DFT results

According to r2SCAN meta-GGA, VPd$_{5}$ (space group No. 65) has an elastic constant C$_{11}$ of 238 GPa, an elastic constant C$_{12}$ of 157 GPa, an elastic constant C$_{13}$ of 156 GPa, an elastic constant C$_{22}$ of 227 GPa, an elastic constant C$_{23}$ of 164 GPa and an elastic constant C$_{33}$ of 231 GPa.
According to r2SCAN+rVV10, Ba6Bi2SbP (space group P21/c) has an effective mass of electrons of 0.23 mₑ.
According to r2SCAN meta-GGA, Cu$_{2}$MgSnS$_{4}$ (copper magnesium tin sulfide) (space group No. 121) has an electron effective mass in the ab plane of 0.20 mₑ and a m$_{e}$* along c of 0.19 mₑ.
According to r2SCAN meta-GGA, Ba4TiIr3O12 (space group R-3m) has a shear modulus of 54.1 GPa, a Young's modulus of 144 GPa, a transverse contraction ratio of 0.33, a crystal density of 8.37 g/cm3, a B of 141 GPa and a universal anisotropy index A^U of 0.54.
At the r2SCAN meta-GGA level, Ba$_{2}$MgZn (space group No. 123) shows a V$_{zz}$ at the Ba nucleus of -0.34 ×10²¹ V/m², a η$_{Q}$(Ba) of 0.89, a Ba NQCC (absolute value) of 1.91 MHz, a max. NQR freq. (Ba) of 1.07 MHz, a V$_{zz}$ at the Mg nucleus of -0.24 ×10²¹ V/m² and a η$_{Q}$(Mg) of 0.00.
At the r2SCAN meta-GGA level, ZrMnCoP2 (space group I-4m2) shows a P 3p electron count per atom (filled states) of 3.6 and a centre of gravity of the occupied P 3p states with respect to the Fermi energy of -5.79 eV.
According to r2SCAN meta-GGA, La6Mg23As (space group Fm-3m) has a La 5d electron count per atom (filled states) of 2.8, a centre of gravity of the occupied La 5d states with respect to the Fermi energy of -1.34 eV, a La 4f electron count per atom (filled states) of 0.1, a centre of gravity of the occupied La 4f states with respect to the Fermi energy of -1.07 eV, an As 4s electron count per atom (filled states) of 1.5 and a centre of gravity of the occupied As 4s states with respect to the Fermi energy of -10.39 eV.
According to r2SCAN+rVV10, C$_{7}$H$_{14}$CuN$_{4}$S$_{2}$ (space group No. 4) has a Cu 3d electron count per atom (filled states) of 9.3, a copper 3d band centre (filled states only, valence band top at zero) of -2.44 eV, a C 2p electron count per atom (filled states) of 2.8, a carbon 2p band centre (filled states only, valence band top at zero) of -5.09 eV, a N 2p electron count per atom (filled states) of 3.7 and a nitrogen 2p band centre (filled states only, valence band top at zero) of -4.73 eV.